First-principles data

r2SCAN gives an O atom (bonded to 2 Ga and 1 Zn; 3.68 Å from the defect) at an O vacancy holding two H (charge +2; as one H on metal and a hydroxyl; the missing O was bonded to 2 In and 1 Ga; nearest metals Ga at 1.7 Å, In at 2.0 Å, In at 2.4 Å, Ga at 3.3 Å and Zn at 3.8 Å) in amorphous InGaZnO4 of low density (4.75 g/cm³) (remark: such values missed their lab check; a learned potential made the glass) a ¹⁷O QCC (C_Q) of 5.19 MHz and an EFG asymmetry parameter η of 0.57.